Simulation summary

[LAK on r²SCAN geometries] amorphous InGaZnO4 (cooled at 3 K/ps), In atom (bonded to 6 O; 4.00 Å from the defect) at an O vacancy (charge +2; the missing O was bonded to 2 In and 1 Ga; nearest metals In at 2.5 Å, In at 2.6 Å, Ga at 2.6 Å, Ga at 3.2 Å and Zn at 3.2 Å) (remark: such values missed their lab check, which had only other elements; a learned potential made the glass): quadrupole coupling C_Q of ¹¹⁵In = 249 MHz
[HSE06 on r²SCAN geometries] amorphous In2O3, In atom (bonded to 5 O at 2.03 to 2.24 Å), defect-free, quenched sample 2 (remark: such values missed their lab check, which had only other elements; a learned potential made the glass): quadrupole coupling C_Q of ¹¹⁵In = -181 MHz
[r²SCAN with semicore states] amorphous In-Ga-Zn oxide (In:Ga:Zn = 2:1:2), In atom (bonded to 6 O at 2.09 to 2.61 Å), defect-free, quenched sample 3 (remark: such values missed their lab check, which had only other elements; a learned potential made the glass): quadrupole coupling C_Q of ¹¹⁵In = -251 MHz
[HSE06 on r²SCAN geometries] amorphous In-Ga-Zn oxide (In:Ga:Zn = 3:1:1), In atom (bonded to 6 O; 3.91 Å from the defect) at interstitial H (charge -1; as H on metal; nearest metals In at 1.9 Å, In at 2.1 Å, In at 2.9 Å, In at 3.2 Å and In at 3.7 Å) (remark: such values missed their lab check, which had only other elements; a learned potential made the glass; usually not the lowest form at this charge; includes a lasting rearrangement of the glass; the sign means little, as η is near 1): quadrupole coupling C_Q of ¹¹⁵In = 142 MHz